First-principles data

The (001) facet of InGaBi<sub>2</sub> (P-4m2) (4.8 Å slab) was studied in WC (remark: doubtful: it includes the strain energy of another functional's geometry), where its γ<sub>surf</sub> equals 0.3 J m⁻².
The (001) facet of beta-gallia (16.9 Å slab) was studied in DFT (r2SCAN), where its γ<sub>surf</sub> equals 1.3 J m⁻².
Within DFT-PBE, the (001) surface of Ni3In2Sb2 (C2/m) (15.4 Å film) is found to have a γ<sub>surf</sub> of 0.8 J m⁻².
The (010) facet of Bi<sub>4</sub>PO<sub>4</sub>Cl (C2/m) (3.9 Å slab) was studied in DFT-PBE, where its γ<sub>surf</sub> equals 0.4 J m⁻².